r2SCAN+rVV10//rev-vdW-DF2 predicts that the reaction Ru(dmbd)(CO)3(g) + 3 CH3OH(g) → Ru(s) + dmbd(g) + 3/2 CO2(g) + 3 HCHO(g) + 3/2 CH4(g) (dmbd: 2,3-dimethylbutadiene) (remark: this method missed its lab check, putting depositions too far uphill) has an electronic energy change of the reaction, ΔE of 1.35 eV, a Gibbs free energy of reaction at 200 °C and 1 bar partial pressure of each gas of -0.83 eV, a Gibbs free energy of reaction at 300 °C and 1 bar partial pressure of each gas of -1.21 eV and a Gibbs free energy of reaction at 400 °C and 1 bar partial pressure of each gas of -1.59 eV.

r2SCAN+rVV10//rev-vdW-DF2 gives the reaction MoCp(CO)2(NO)(g) + 1/6 (CH3)3CNH2(g) → Mo(s) + 1/6 CH3C(CH2)CH3(g) + 11/8 CH2CHCCH(g) + 3/2 CO2(g) + 7/12 N2(g) (remark: this method missed its lab check, putting depositions too far uphill) an electronic energy change of the reaction, ΔE of 1.83 eV, a Gibbs free energy of reaction at 200 °C and 1 bar partial pressure of each gas of -0.19 eV, a Gibbs free energy of reaction at 300 °C and 1 bar partial pressure of each gas of -0.58 eV and a Gibbs free energy of reaction at 400 °C and 1 bar partial pressure of each gas of -0.96 eV.